DFT results

Within MACE-MPA-0+D3(BJ) (machine-learned potential), AlLu₂ScO₆ in P-6m2, #187 (remark: without LO-TO splitting) is found to have a maximum zone-center phonon frequency (no LO-TO splitting) of 806 cm-1.
Within optB88-vdW, MgTa11Si8 in P4/m (remark: doubtful: it includes the strain energy of another functional's geometry) is found to have a ΔE_f of -0.39 eV/atom.
Nb₂ScKO₆ in P4/mmm, #123 was studied in PW91, where its V/N equals 12.8 Å3/atom.
Within PBE+U, V₂GdLaO₆ in P4/mmm, #123 (at a pressure of 4 GPa) (remark: not the ground state; doubtful) is found to have a magnetic moment of 0.94 Bohr magnetons per atom.